Calculations on the reaction MoCl5 → MoCl4* + Cl* (dissociative adsorption) on Ir(111) clean surface (1.02 nm² surface cell) with rev-vdW-DF2//r2SCAN+rVV10 (remark: not checked against measurements) yield an adsorption energy before reaction (negative if bound) of -3.47 eV, a reaction energy (from the separated reactants to the product) of -3.60 eV and a reaction energy (from the separated reactants to the product, at the best site found) of -3.65 eV.
With optB88-vdW//rev-vdW-DF2, we obtain for the reaction SiH2I2* → SiHI2* + H* on Si-terminated NbSi2(10-12) precovered with 7.8 CH3 per nm² (1.53 nm² cell) (remark: the same calculation in rev-vdW-DF2 missed its lab check on clean surfaces' barriers; the surface itself rearranges; an adsorbed state may be short-lived; it may split as it lands; the layer rearranges into a higher form than its reference, and a lower one may exist; may include a further rebuilding of the surface) an activation barrier from the adsorbed reactant of 1.32 eV.
With PBE0-D3(BJ) on r2SCAN+rVV10 geometries, we obtain for the reaction Zn-O + H2 → Zn-H + H-O of one molecule with one Zn-O bond in ZnSnO3 (amorphous) (one typical scissile bond of 2.07 Å, first coordination shell of the attacked Zn: 4 O, of the leaving O: 3 Zn, 1 Sn at 80°, 109° and 125° from the bond) (remark: not checked against measurements; a learned potential made the glass; other bonds change too; the search is unsure in glasses with a metal; the energy may include a settling of the glass) an energy of the molecule beside the bond before it reacts (relative to the free gas and the empty glass) of 0.51 eV.
With r2SCAN, we obtain for a Zn atom (bonded to 4 O at 1.94 to 2.08 Å) in amorphous Ga-Zn-O with Ga:Zn = 1:5 (defect-free quenched configuration #4) (remark: such values missed their lab check; a learned potential made the glass) a quadrupole coupling C_Q of ⁶⁷Zn of 22.3 MHz and a field-gradient asymmetry η of 0.33.
With RPBE//rev-vdW-DF2, we obtain for the reaction MoO2Br2* → MoO2Br* + Br* on Mo(321) precovered with 16.2 B per nm² (1.11 nm² cell) (remark: the search may have missed a lower arrangement of the layer) an energy of the transition state relative to the gas-phase reactant of -1.17 eV.
Calculations on an O atom (bonded to 2 In and 2 Zn; 3.76 Å from the defect) at interstitial H (charge -1; as a hydroxyl; nearest metals Zn at 2.3 Å, Zn at 2.4 Å, In at 2.5 Å, Zn at 2.7 Å and Ga at 2.8 Å) in amorphous oxide with a metal composition of In:Ga:Zn = 5:1:3 with LAK on r2SCAN geometries (remark: such values missed their lab check; a learned potential made the glass; the structure isn't a minimum in HSE06; it may ionize in a larger cell; metals trap two of the electrons, and in HSE06 such forms are almost never as stable as charge +1; includes a lasting rearrangement of the glass; the sign means little, as η is near 1) yield a quadrupole coupling C_Q of ¹⁷O of -1.48 MHz.
With r2SCAN ΔSCF on r2SCAN+rVV10 geometries, we obtain for an N atom (bonded to 2 H and N) of intact adsorbed N2H4 on bare Al(111) (coverage 0.91 per nm²) (remark: its lab check passed, but had no case like this) a core-level N 1s binding energy (from the Fermi level, calibrated to one measured line) of 400.31 eV.
Calculations on the reaction O-AlEt2* + O3 → O-AlEt(CH2CH2-OOOH)* (oxidant's insertion; following O-H* + AlEt3 → O-AlEt2* + C2H6; the grafted Al is bonded to one O and one OH of the surface) on hydroxylated α-Al2O3(0001) with 15.3 bridging OH/nm² (1.37 nm² surface cell) with HSE06-D3(BJ)//r2SCAN+rVV10 (remark: not checked against measurements) yield a reaction energy (from the separated reactants to the product) of -2.32 eV and a reaction energy (from the separated reactants to the product, at the best site found) of -2.69 eV.
Calculations on W substituting for Hf next to a S vacancy in free-standing monolayer 1T-HfS2 with HSE06 (remark: depends on the cell's size; a lower bound, as the guest's own compounds aren't counted; not checked against measurements) yield a formation energy when neutral (Hf-rich, with W from bcc W) of 4.83 eV and a formation energy when neutral (S-rich, with W from bcc W) of 2.18 eV.
Calculations on a Ga atom (bonded to 4 O; 3.18 Å from the defect) at interstitial H (charge +1; as a hydroxyl; nearest metals Ga at 2.4 Å, Zn at 2.6 Å, In at 2.7 Å, Ga at 3.2 Å and Zn at 3.3 Å) in low-density amorphous InGaZnO4 (4.75 g/cm³) with r2SCAN (remark: such values missed their lab check; a learned potential made the glass; includes a lasting rearrangement of the glass; the sign means little, as η is near 1) yield a quadrupole coupling C_Q of ⁷¹Ga of 16.4 MHz and a field-gradient asymmetry η of 0.92.
Calculations on the reaction Ru(acac)2(CO)2* → Ru(acac)(CO)2* + acac* on Al-terminated RuAl(100) precovered with 14.9 Al per nm² (1.61 nm² cell, acac: acetylacetonate) with r2SCAN+rVV10//rev-vdW-DF2 (remark: the same calculation in rev-vdW-DF2 missed its lab check on clean surfaces' barriers; the layer is metastable; DFT didn't follow the whole path) yield an energy of the transition state relative to the gas-phase reactant of -1.30 eV.
Calculations on the elementary step CoCl2* → CoCl* + Cl* on CoSi2(111) (Si termination) with CH3 pre-adsorbed at 5.4 per nm² (surface cell area 1.12 nm²) with r2SCAN+rVV10//rev-vdW-DF2 (remark: the same calculation in rev-vdW-DF2 missed its lab check on clean surfaces' barriers; the saddle has no imaginary mode on a rigid slab; the surface itself rearranges) yield an energy of the transition state relative to the gas-phase reactant of -2.78 eV and an energy of the transition state less that on the clean surface, both relative to the gas of -0.09 eV.
Calculations on the band of the symmetric Si-Cl stretch of Cl bonded to Si (mixed with the motion of the slab's own bonds; Si-Si stretch of Si bonded to three Cl and Si; the lower in wavenumber of 2 such; one mode per cell) at the reacting site after the step SiCl4(g) → SiCl3* + Cl* (at two bonded surface atoms (bare Si and bare Si)) on otherwise H-covered Si(110) (1.3 nm² cell) with PBEsol (remark: not checked against measurements; the product may have lower forms; less sure, as it couples to atoms that were held; rough, from few k-points) yield an infrared intensity (per cell, summed over both in-plane directions) of 7.0 km/mol.
Calculations on Br on O's site in tetragonal BaTiO3 (P4mm) (on the 1b site with 2 Ti neighbours at a mean 2.05 Å) with HSE06 (remark: the perfect host is probably unstable at 0 K; this method missed its lab check on levels) yield a zero phonon line (hole capture at charge 0) of 3.20 eV, a relaxation energy (hole capture at charge 0) of 0.75 eV, a mean phonon energy (hole capture at charge 0) of 80 meV, a lower bound on the Huang Rhys factor (hole capture at charge 0) of 9.3, a classical barrier to nonradiative capture (hole capture at charge 0) of 2.01 eV and an emission peak if radiative (hole capture at charge 0) of 2.45 eV.
With r2SCAN+rVV10 with PBEsol's Born charges and ε∞, we obtain for rocksalt CaO with 1 Ca replaced by Zn in a supercell of 16 formula units (zero-stress I4mm structure, a_pc ≤ b_pc ≤ c_pc, single domain, fixed strain, T = 0 K) (remark: not checked against measurements; functionals give different space groups) a permittivity between fields of ±1 MV/cm (along c) of 25.5, a polarization induced by 1 MV/cm (along c, in the stiffer sense) of 1.82 μC/cm², an energy density stored at 1 MV/cm (along c, in the stiffer sense) of 0.87 J/cm³, a polarization induced by 1 MV/cm (along c, in the softer sense) of 2.52 μC/cm² and an energy density stored at 1 MV/cm (along c, in the softer sense) of 0.89 J/cm³.
With PBE0-D3(BJ) on r2SCAN+rVV10 geometries, we obtain for the reaction La-O + H2 → La-H + H-O of one molecule with one La-O bond in LaAlO3 (amorphous) (one reaction site selected for a low transition state, bond length 2.79 Å, 6 O on the attacked La, 4 La on the leaving O, angles to that bond at O of 87°, 127° and 130°) (remark: a learned potential made the glass; the attacked bond doesn't fully break) a computed gap of the cell at Γ (at the transition state) of 6.16 eV and a computed gap of the cell at Γ (in the product) of 6.16 eV.